Calculated properties

The reaction O-H* + Hf(NMe2)4 → O-Hf(NMe2)3* + HNMe2 (Hf(NMe2)4 = tetrakis(dimethylamido)hafnium) at a full inhibitor layer of pinacolborane (bound by HBpin + H* → BC6H12O2* + H2; 3.3 per nm²), less one molecule per cell, on amorphous HfO2 with 6.7×10¹⁴ OH/cm² (in-plane cell area 1.19 nm²) was studied in rev-vdW-DF2//r2SCAN+rVV10 (remark: not checked against measurements; a surface atom is drawn up, over an unknown barrier; one patch of a glass that a learned potential made), where its reaction energy from the separated reactants to the adsorbed products equals 1.49 eV.